First-principles data

According to DFT-LDA, the (11-20) facet of Co3Ge2 (P-6m2) (3.9 Å film) has a work function of 4.7 eV.

At the DFT-LDA level, the (10-11) facet of α-scandium (5.0 Å film) shows a work function of 3.4 eV. As measured, Sc (hcp, P63/mmc) has a work function of 3.5 eV.

According to DFT (PBE), a neutral Te vacancy (site 6 of 6) in a sheet of ScInSb2Te6 (20-atom cell) (remark: doubtful) has a work function of 4.7 eV.

According to r²SCAN+rVV10, the (10-10) facet of TaGeC2 (P6_3mc) (5.6 Å film) (remark: doubtful) has a work function of 5.1 eV.

At the DFT (PBEsol) level, a thin (001)-oriented layer of palladium (about 10 Å thick, with Au for the outermost Pd) shows a work function of 5.4 eV.

According to PW91, a thin (10-10)-oriented layer of Sn2CdAu (about 12 Å thick (on the ordered crystal's own axes), with Si for the outermost Sn) has a work function of 4.5 eV.

According to DFT (PBEsol), the (10-10) facet of Al3Pt2 (P-3m1) (10.9 Å film) has a work function of 4.8 eV.

At the DFT (PBE) level, the (10-10) facet of SnIn (P6_3/mmc) (15.9 Å film) shows a work function of 4.0 eV.